Computed values

BLYP run on Mn2FeO6, atomically thin sheet (remark: not the ground state) finished: DOS near E_F (about ±0.2 eV) = 0.583 states/eV per atom, spin polarization near E_F = -100 %, largest local spin magnetic moment μ_spin = 2.447 Bohr magnetons
PET-OMat-S (machine-learned potential) run on WTe2, atomically thin sheet, +3% uniaxial strain in its plane, at right angles to a shortest lattice vector, other dimensions held finished: ΔE vs. the undeformed cell = 10.96 meV atom⁻¹, in-plane uniaxial stress (+ tensile, − compressive) = 3.101 N/m
HSE06 run on Sb2Sr2CaCu2O8 in #139 finished: calculated band gap E_g = 0.00 eV
PBEsol run on Rh6PtNi in #187 finished: total magnetic moment per atom = 0.33 μB/atom
LAK run on Pb4SnSe5 in #139, +2% biaxial strain in the (001) plane finished: atomic volume = 32.1 Å^3/atom
PBE run on α-NaCoO2, at 5 GPa finished: CBM effective mass = 1.12 mₑ
r²SCAN run on Cs2Bi2Ni2O7 in P-3m1 finished: largest local spin magnetic moment μ_spin = 1.850 Bohr magnetons
r²SCAN+rVV10 run on TiMoSTe3 in #156, -1.5% uniaxial strain along [0001] (remark: doubtful: the gap is so narrow that the bands may be crossed or inverted) finished: calculated minimum vertical band gap = 0.340 eV
PBE run on Ga2NP in #160 finished: atomic volume = 16.1 Å^3/atom
PBE run on Pt4TiSi3 in #6 finished: DOS near E_F (about ±0.2 eV) = 0.352 states/eV per atom
LDA run on Si finished: Hill-averaged shear modulus G_H = 65.85 GPa, Hill Young's modulus E_H = 161.0 GPa, E − E(R-3) = -134.8 meV atom⁻¹ [experiment: shear modulus 66.2 GPa, Young's modulus 165 GPa (single crystal, whisker)]
PBEsol+SOC run on Sc2Ga2As3N in #139, on the lattice of Sc2In2As3N finished: DOS near E_F (about ±0.2 eV) = 0.211 states/eV per atom